At the CCSD(T)//ωB97X-D3(BJ) level, gaseous GaH2Cl (name: chlorodihydridogallium) shows a vertical ionisation energy (VIE) of 11.10 eV. At the B2GP-PLYP-D3(BJ)//ωB97X-D3(BJ) level, gaseous IrCp(CO)(OH2) (name: aqua(carbonyl)(cyclopentadienyl)iridium) (remark: not checked against measurements) shows a vertical ionisation energy (VIE) of 6.49 eV, an adiabatic ionization energy (AIE) of 6.33 eV, a vertical electron affinity of 0.11 eV, an adiabatic electron affinity (AEA) with the anion as a loose complex of fragments of 1.35 eV and an anion vertical detachment energy (anion consists of loosely bound fragments) of 2.37 eV. At the r²SCAN-D4//ωB97X-D3(BJ) level, gaseous PdCl (name: palladium monochloride) (remark: not checked against measurements) shows a vertical ionisation energy (VIE) of 9.58 eV, an adiabatic ionization energy (AIE) of 9.54 eV, a vertical electron affinity of 2.01 eV, an adiabatic EA of 2.00 eV and a vertical detachment energy of the anion of 2.05 eV. According to CCSD(T)//ωB97X-D3(BJ), gaseous Ru(O)H (name: hydridooxoruthenium) (remark: not checked against measurements) has a vertical ionisation energy (VIE) of 8.99 eV and a vertical electron affinity of 1.40 eV.